DFT results

hybrid DFT (HSE06) gives Cu5ScSe4 in I-4 a calculated minimum direct band gap of 1.90 eV.
r²SCAN+rVV10 predicts that TlV$_{2}$O$_{13}$I$_{3}$ in Ima2 has a magnetic moment of 0.00 μ_B/atom.
DFT (PBE) gives Ga$_{3}$Co$_{4}$Mn in Im-3m a calculated band-gap energy of 0.00 eV.
r²SCAN+U predicts that CoCa$_{4}$O$_{5}$ in R-3m has a mass per unit volume of 3.88 g/cm³ and a decomposition energy (negative if stable) of 30 meV/atom.